PBEsol on rescaled r²SCAN geometries gives interstitial Cl in Ti (P63/mmc) (most stable site, Cl next to 6 Ti, Cl taken from HCl with release of H2) (remark: not checked against measurements) a dissolution energy neglecting zero-point vibrations of 0.22 eV and a solution energy with zero-point vibrational energy (ZPVE) evaluated at the r2SCAN level of 0.23 eV. DFT (r2SCAN) predicts that an extra Sn atom in amorphous ZrO2 (charge +2, Fermi level at mid-gap, mean over cells' lowest sites) (remark: not checked against measurements; a learned potential made the glass) has a solution energy referenced to bulk Sn of 0.00 eV and a solution energy (atomic Sn reference) of -3.12 eV. PBE0-D3(BJ) on r²SCAN+rVV10 geometries predicts that one He atom in amorphous phase of La2O3 (guest in the most stable position of one cell, its centre 2.62 Å from the nearest atom of the empty glass, nearest guest–host pair He–O at 2.68 Å) (remark: not checked against measurements; a learned potential made the glass) has a gas insertion energy E_ins (w.r.t. the free gas, negative for binding) of 0.16 eV. PBEsol on rescaled r²SCAN geometries gives the helium interstitial (He(i)) in RhSi (rhodium monosilicide) (Pnma, orthorhombic) (preferred site, He with 4 Si and 5 Rh as neighbors, referenced to gas-phase He) (remark: not checked against measurements) a dissolution energy neglecting zero-point vibrations of 3.59 eV and a solution energy with zero-point vibrational energy (ZPVE) evaluated at the r2SCAN level of 3.72 eV. PBEsol on rescaled r²SCAN geometries predicts that interstitial P in RuO2 (P42/mnm) (most stable site, P next to 3 O, host Ru displaced off the lattice sites, P taken from P2 gas) (remark: not checked against measurements; run without spin, though r2SCAN would give the crystal moments) has a dissolution energy neglecting zero-point vibrations of -0.76 eV and a solution energy with zero-point vibrational energy (ZPVE) evaluated at the r2SCAN level of -0.66 eV. DFT (r2SCAN) predicts that tin incorporated on the niobium sublattice (Sn(Nb)) in NbSi2 (niobium disilicide) (P6_222, hexagonal) (chemical potentials bounded by the elemental phases or spontaneous vacancy formation, competing compounds not considered) (remark: not checked against measurements) has a Sn impurity formation energy in the Nb-rich limit, referenced to bulk Sn of 5.50 eV and a Sn impurity formation energy in the Si-rich limit, referenced to bulk Sn of 3.89 eV. RPBE on r²SCAN geometries gives potassium incorporated on the ruthenium sublattice (K(Ru)) in Ru2Al3 (I4/mmm, tetragonal) (remark: not checked against measurements; may not be converged with the cell's size) a K impurity formation energy, referenced to bulk K and bulk Ru of 6.67 eV. RPBE on r²SCAN geometries gives the iron interstitial (Fe(i)) in NbB2 (niobium diboride) (P6/mmm, hexagonal) (remark: not checked against measurements; it pushes an atom of B off its site) a solution energy of Fe relative to bulk Fe of 4.88 eV. PBEsol on r²SCAN geometries predicts that tin incorporated on the aluminum sublattice (Sn(Al)) in PtAl2 (platinum dialuminide) (Fm-3m, cubic) (remark: not checked against measurements) has a Sn impurity formation energy, referenced to bulk Sn and bulk Al of 0.71 eV. rev-vdW-DF2 on r²SCAN+rVV10 geometries predicts that one H2O molecule in amorphous phase of SnO2 (guest in the most stable position of one cell, its centre 1.72 Å from the nearest atom of the empty glass, nearest guest–host pair H–O at 1.38 Å) (remark: not checked against measurements; a learned potential made the glass; bonds of the glass change; for the intact gas, which may also react with the glass) has a gas insertion energy E_ins (w.r.t. the free gas, negative for binding) of -0.24 eV. RPBE on rescaled r²SCAN geometries predicts that the chlorine interstitial (Cl(i)) in W (wolfram) (Pm-3n, cubic) (lowest-energy site, Cl coordinated by 5 W, relative to gas-phase Cl2) (remark: not checked against measurements) has a dissolution energy neglecting zero-point vibrations of 6.42 eV and a solution energy with zero-point vibrational energy (ZPVE) evaluated at the r2SCAN level of 6.49 eV. PBEsol on r²SCAN geometries predicts that antimony incorporated on the titanium sublattice (Sb(Ti)) in TiSi (titanium monosilicide) (Pnma, orthorhombic) (chemical potentials bounded by the elemental phases or spontaneous vacancy formation, competing compounds not considered) (remark: not checked against measurements) has a Sb impurity formation energy in the Ti-rich limit, referenced to bulk Sb of 4.90 eV and a Sb impurity formation energy in the Si-rich limit, referenced to bulk Sb of 3.19 eV.